DFT results

Formula	Space group	Case	Theory	D(E) averaged from about 0.4 eV below to about 0.4 eV above EF [states/eV per atom]
Zr2CS MAX phase	P63/mmc	Cl substituting for S, 12.5% Cl	vdW-DF-cx	0.246